First-principles data

r2SCAN gives VNi$_{12}$Ge$_{3}$ (P4/mmm) a formation energy of -0.2 eV/atom. r2SCAN predicts that fergusonite YNbO4 (C2/c) has a formation energy of -3.5 eV/atom. HSE06 predicts that Ti4GaAlN2 (P-6m2) has a cell volume per atom of 13 Å^3/atom. r2SCAN predicts that HoPtIn (P-62m) has a density of 12.32 g cm⁻³, an energy relative to competing phases of -67 meV/atom and a N(E$_{F}$) of 0.78 per eV per atom. r2SCAN gives the (010) HfZr$_{2}$N surface (Cmc2$_{1}$) a γ$_{surf}$ of 1.8 J m⁻². r2SCAN+rVV10 gives rhombohedral diarsenic tritelluride a shear modulus G of 23 GPa and a Young's modulus E of 55 GPa. r2SCAN predicts that HfTi$_{4}$Bi$_{4}$ (I4/m) has a density of 9.14 g cm⁻³, an energy relative to competing phases of 4 meV/atom, a crystal binding energy relative to isolated atoms of 4.06 eV/atom and a N(E$_{F}$) of 0.53 per eV per atom. r2SCAN predicts that the (001) Sc$_{4}$Ni$_{3}$Ru surface (P4/mmm) (no spin) has a γ$_{surf}$ of 1.8 J m⁻². HSE06 gives clinopyroxene NaInGe$_{2}$O$_{6}$ a calculated direct gap E$_{g}$^dir of 4.60 eV, a calculated band gap with SOC of 4.40 eV, a density of 4.95 g cm⁻³ and an energy relative to competing phases of -16 meV/atom. HSE06 gives Mg$_{3}$NF$_{3}$ (Pmmm) a formation energy of -2.6 eV/atom. r2SCAN predicts that Tl$_{2}$SnSe$_{4}$ (Ama2) has a net magnetic moment μ of 0.0 μ_B/atom. r2SCAN+rVV10 predicts that YIr2Si (P63/mmc) has a shear modulus G of 98 GPa and a Young's modulus E of 255 GPa.